Crystal; Space group; System; Functional; Remark; Formation energy [eV per atom]; measured
tetragonal ordered Hf0.5Ti0.5C; P4/mmm; -; PET-OMAD-S (machine-learned potential); -; -0.90; -
tetragonal ordered Ba0.5Ca0.5TiO3; P4mm; -; MACE-MPA-0+D3(BJ) (machine-learned potential); -; -3.31; -
B1 SiC; -; -; DFT (PBEsol); -; 0.38; SiC (phase not stated): formation enthalpy = -65.3 kJ/mol (298 K, marked uncertain)
trigonal Na3BrI2; P-3m1; -; DFT (PBE); -; -1.47; -
monoclinic Cs4SnTeS3; Cc; -; DFT (PBEsol); -; -0.97; -
orthorhombic Sn2GeC; Pmm2; -; DFT (PBE); -; 0.61; -
cubic Gd6Pt13Al4; Im-3m; -; PBE+U; -; -1.15; -
tetragonal EuHg2Cd2; P4_2/mnm; -; PBE+U; -; -0.28; -
AlB2N2Sb; Cm; -; DFT-LDA; -; -0.29; -
ordered Sn0.5Ge0.5Te2; -; 2D sheet; MACE-MPA-0 (machine-learned potential); -; -0.02; -
orthorhombic ordered Na0.25K0.75H; Pmmm; -; r2SCAN meta-GGA; -; -0.26; -
orthorhombic KCoMnO4; Pmmn; -; PBE+U; -; -1.79; -
rhombohedral LuScAl2O6; R32; -; r2SCAN meta-GGA; doubtful: it includes the strain energy of another functional's geometry; -3.60; -
orthorhombic FeSn2; Fmmm; -; rSCAN; doubtful: it includes the strain energy of another functional's geometry; 0.12; -
rhombohedral ordered Mg0.2Cd0.4Zn0.4S; R3m; -; optB88-vdW; doubtful: it includes the strain energy of another functional's geometry; -0.99; -
trigonal Cs2RbPb3I9; P-3m1; -; DFT (PBE); -; -1.12; -
hexagonal ScAuGe; P6_3mc; -; MACE-MPA-0 (machine-learned potential); -; -0.73; -
WN; Fm-3m; -; SCAN; doubtful: it includes the strain energy of another functional's geometry; 0.45; WN (δ, WC-type, P-6m2): formation enthalpy = -24.5 kJ/mol, or -0.127 eV/atom (298 K)
AgInS2; R-3m; -; PBE+D3(BJ); -; -0.49; -
tetragonal ordered Zr0.25Ti0.75O2; P-4m2; -; rSCAN; doubtful: it includes the strain energy of another functional's geometry; -3.44; -
cubic Ti3AlGe; Pm-3m; -; PET-MAD-S 1.6 (machine-learned potential); -; 0.21; -
rhombohedral Hf2Ta3C5; R-3m; -; MACE-MPA-0 (machine-learned potential); -; -0.85; -
trigonal GaBBi2; P3m1; -; PET-MAD-S 1.6 (machine-learned potential); -; 0.51; -
tetragonal NaLaTi2O6; I-42m; -; RPBE; doubtful: it includes the strain energy of another functional's geometry; -2.85; -
tetragonal ordered Cd1.5Mg0.5SnS3; P4mm; -; vdW-DF-cx; doubtful: it includes the strain energy of another functional's geometry; -0.57; -
orthorhombic ordered PtSi0.5Ge0.5; Pmc2_1; -; DFT (PBEsol); -; -0.61; -
orthorhombic KFe2F7; Cmmm; -; PBE+U; -; -2.73; -
tetragonal Ba2HfTaO6; P4/mmm; -; DFT (PBE); -; -3.14; -
orthorhombic NbWO4; Cmmm; -; DFT (PBE); doubtful: it includes the strain energy of another functional's geometry; -2.17; -
rhombohedral W3Mo4; R-3m; -; optB88-vdW; -; 0.38; -
orthorhombic NaSrSn2O6; Cmmm; -; r2SCAN meta-GGA; -; -1.98; -
tetragonal Sr2AlBiO6; P4/mmm; -; DFT (PBEsol); -; -2.28; -